Computed values

With ωB97M-V/C-PCM//B3LYP-D4, we obtain for Ge-Si bond breaking by HF(aq) plus H<sub>3</sub>O⁺(aq) in SiGe modeled as a GeH<sub>2</sub>(OH)-SiH<sub>3</sub> cluster (3 additional explicit water molecules, 1 M preassociated etchant, direct pathway without adduct formation) (remark: this method missed its lab check; the change with temperature is unreliable; ωB97M-V's barriers for Ge and SiGe are far above those from measured etch rates) a log10 of the Eyring rate per bond in s⁻¹ (80 °C, 1 mol/L of preassociated etchant) of -16.8.

With PBE0-D3(BJ)/SMD//B3LYP-D4, we obtain for the aqueous cleavage of the Si-H bond of Si(CH3)3-H (a cluster model of hydrogen-rich SiC or SiCO) by OH⁻ (3 further explicit waters, etchant at 1 mol/L, associative path) (remark: this method missed its lab check; the change with temperature is unreliable) a log10 of the Eyring rate per bond in s⁻¹ (80 °C, 1 mol/L of etchant) of -1.1.

With r2SCAN-D4/SMD//B3LYP-D4, we obtain for the reaction of the silicon oxynitride model cluster Si(OSiH<sub>3</sub>)<sub>3</sub>-NHSiH<sub>3</sub> with aqueous H<sub>2</sub>F<sub>3</sub>⁻ to break the Si–N bond (3 additional explicit water molecules, 1 M etchant, associative mechanism) (remark: this method missed its lab check; the change with temperature is unreliable; ωB97M-V's Si-N barriers are far below those from measured etch rates) a log10 of the Eyring rate per bond in s⁻¹ (80 °C, 1 mol/L of etchant) of 4.6.

Calculations on Si-Si bond scission by HF(aq) in SiF<sub>3</sub>-Si(SiH<sub>3</sub>)<sub>2</sub>GeH<sub>3</sub> (a molecular model of SiGe) (3 additional explicit water molecules, 1 M etchant, associative mechanism) with PBE0-D3(BJ)/SMD//B3LYP-D4 (remark: this method missed its lab check; the change with temperature is unreliable; B3LYP-D4 and ωB97M-V disagree, so the saddle may be misplaced) yield a log10 of the Eyring rate per bond in s⁻¹ (80 °C, 1 mol/L of etchant) of -3.2.

Calculations on the cleavage of the Si–H bond in Si(SiH<sub>3</sub>)<sub>3</sub>-H (Si cluster model) by aqueous HF<sub>2</sub>⁻ (associative path, 1 extra explicit water, 1 M etchant) with r2SCAN-D4/SMD//B3LYP-D4 (remark: this method missed its lab check; the change with temperature is unreliable; rough, as its top isn't a saddle; with so few waters the barrier may be far off) yield a log10 of the Eyring rate per bond in s⁻¹ (80 °C, 1 mol/L of etchant) of -1.3.

Calculations on the cleavage of the Si–H bond in SiH(SiH<sub>3</sub>)<sub>2</sub>-H (Si cluster model) by aqueous HF<sub>2</sub>⁻ (associative path, 1 extra explicit water, 1 M etchant) with DLPNO-CCSD(T)/CBS//B3LYP-D4 plus ωB97M-V/SMD solvation (remark: this method missed its lab check; rough, as its top isn't a saddle; with so few waters the barrier may be far off) yield a log10 of the Eyring rate per bond in s⁻¹ (25 °C, 1 mol/L of etchant) of -3.4.

Calculations on the aqueous cleavage of the Si-O bond of Si(GeH3)3-OH (a cluster model of SiGe) by HF with H3O⁺ (3 further explicit waters, etchant at 1 mol/L, its parts already together, associative path) with r2SCAN-D4/SMD//B3LYP-D4 (remark: this method missed its lab check; the change with temperature is unreliable; rough, as its top isn't a saddle) yield a log10 of the Eyring rate per bond in s⁻¹ (80 °C, 1 mol/L of preassociated etchant) of 3.5.

With PBE0-D3(BJ)/SMD//B3LYP-D4, we obtain for the aqueous cleavage of the Hf-O bond of Hf(OH)3-OY(OH)2(H2O) (a cluster model of doped or mixed HfO2) by acid hydrolysis with H3O⁺ (hydrolytic pathway, 1 M etchant, 3 added explicit waters) (remark: this method missed its lab check; the change with temperature is unreliable; the metal has fewer neighbors than in many solids, so may react far more easily than its film; the metal may hold too few waters; ωB97M-V's barriers on metals are below measured ones; forms with a further bridge, which can be much lower, were left out) a log10 of the Eyring rate per bond in s⁻¹ (80 °C, 1 mol/L of etchant) of 6.9 and a log10 of the Eyring rate per bond in s⁻¹ (160 °C, 1 mol/L of etchant) of 8.0.

With PBE0-D3(BJ)/SMD//B3LYP-D4, we obtain for the aqueous Si-H bond oxidation of an edge SiH-H on a Si₁₀ cluster model of H-terminated Si(100), by H<sub>2</sub>O<sub>2</sub> (with NH<sub>3</sub>) (stepwise oxidation mechanism, with 3 additional explicit waters, etchant as a preformed complex at 1 M) (remark: this method missed its lab check; the change with temperature is unreliable) a log10 of the Eyring rate per bond in s⁻¹ (80 °C, 1 mol/L of preassociated etchant) of -2.3.

Calculations on the aqueous cleavage of the Si-Si bond of SiH2(NH2)-SiH3 (a cluster model of silicon-rich nitride) by water (model with 3 extra explicit waters, reacting associatively in pure water) with PBE0-D3(BJ)/SMD//B3LYP-D4 (remark: this method missed its lab check; the change with temperature is unreliable) yield a log10 of the Eyring rate per bond in s⁻¹ (80 °C, in pure water) of 1.8 and a log10 of the Eyring rate per bond in s⁻¹ (160 °C, in pure water) of 2.4.

Calculations on Si–N bond scission in aqueous SiF<sub>3</sub>-NHCH<sub>3</sub>, a molecular model of SiCN, by H2O with the aid of H<sub>3</sub>PO<sub>4</sub> (3 additional explicit water molecules, 1 M etchant, associative mechanism) with PBE0-D3(BJ)/SMD//B3LYP-D4 (remark: this method missed its lab check; the change with temperature is unreliable; ωB97M-V's Si-N barriers are far below those from measured etch rates) yield a log10 of the Eyring rate per bond in s⁻¹ (80 °C, 1 mol/L of etchant) of 5.1 and a log10 of the Eyring rate per bond in s⁻¹ (160 °C, 1 mol/L of etchant) of 7.0.

Calculations on Si-H bond scission in SiH(NH<sub>2</sub>)<sub>2</sub>-H by OH⁻ in aqueous solution, as a model of hydrogen-rich nitride or polysilazane (3 additional explicit water molecules, 1 M etchant, associative mechanism) with ωB97M-V/C-PCM//B3LYP-D4 (remark: this method missed its lab check; the change with temperature is unreliable) yield a log10 of the Eyring rate per bond in s⁻¹ (80 °C, 1 mol/L of etchant) of 2.1.

With PBE0-D3(BJ)/SMD//B3LYP-D4, we obtain for W–O bond cleavage in WO<sub>2</sub>(OH)-OWO<sub>2</sub>OH (a cluster model of WO<sub>3</sub>) by aqueous NH<sub>2</sub>OH attacking through its O atom (extra explicit waters: 3, etchant: 1 M, path: new group binds to the metal first) (remark: this method missed its lab check; the change with temperature is unreliable; the metal has fewer neighbors than in many solids, so may react far more easily than its film; the metal may hold too few waters; ωB97M-V's barriers on metals are below measured ones; forms with a further bridge, which can be much lower, were left out) a log10 of the Eyring rate per bond in s⁻¹ (80 °C, 1 mol/L of etchant) of 7.0.

Calculations on the aqueous cleavage of the Sc-O bond of Sc(OH)2(H2O)-OSi(OH)3 (a cluster model of a silicate of Sc) by H3PO4 (3 further explicit waters, etchant at 1 mol/L, a path on which the metal first binds the new group) with r2SCAN-D4/SMD//B3LYP-D4 (remark: this method missed its lab check; the change with temperature is unreliable; the metal has fewer neighbors than in many solids, so may react far more easily than its film; the metal may hold too few waters; ωB97M-V's barriers on metals are below measured ones; forms with a further bridge, which can be much lower, were left out) yield a log10 of the Eyring rate per bond in s⁻¹ (80 °C, 1 mol/L of etchant) of 5.9 and a log10 of the Eyring rate per bond in s⁻¹ (160 °C, 1 mol/L of etchant) of 7.1.

With LC-ωPBE-D3(BJ)/SMD//B3LYP-D4, we obtain for the oxidative attack of H<sub>2</sub>O<sub>2</sub> on the In–As bond of the In(OH)<sub>2</sub>(H<sub>2</sub>O)–AsH<sub>2</sub> cluster model of InAs in water (reactants plus 4 explicit H2O, etchant conc. 1 M, multistep oxidative route) (remark: this method missed its lab check; the change with temperature is unreliable; B3LYP-D4 and ωB97M-V disagree, so the saddle may be misplaced; the metal has fewer neighbors than in many solids, so may react far more easily than its film; the metal may hold too few waters; ωB97M-V's barriers on metals are below measured ones) a log10 of the Eyring rate per bond in s⁻¹ (80 °C, 1 mol/L of etchant) of -7.7.

Calculations on the aqueous oxidation of the Si-Si bond of SiH2(SiH3)-SiH3 (a cluster model of silicon) by H2O2 with HCl (3 further explicit waters, etchant at 1 mol/L, its parts already together, one-step oxidation) with ωB97M-V/SMD//B3LYP-D4 (remark: this method missed its lab check) yield a log10 of the Eyring rate per bond in s⁻¹ (25 °C, 1 mol/L of preassociated etchant) of -10.6.